Ag4Fe2Sn2Se7S (Pm) | DFT-r2SCAN (remark: not the ground state; doubtful: it includes the strain energy of another functional's geometry) | excess enthalpy over a mechanical mixture of Pmn21 Ag₂FeSnSe₄ and Pmn21 Ag₂FeSnS₄: -0.059 meV atom⁻¹